Calculated properties

BiLiNbO₆Sc (Pm, no. 6) | r2SCAN+rVV10 (remark: doubtful: it includes the strain energy of another functional's geometry) | LiBi₂NbO₆–LiSc₂NbO₆ mixing energy (Pm endmembers as reference): -57.61 meV atom⁻¹